DFT results

K2CaAs2O7 (space group P21/c) was studied in r2SCAN, where its mean Bader effective charge QB of K equals 0.87 e, its mean Bader effective charge QB of Ca equals 1.66 e, its mean Bader effective charge QB of As equals 2.78 e and its mean Bader effective charge QB of O equals -1.28 e.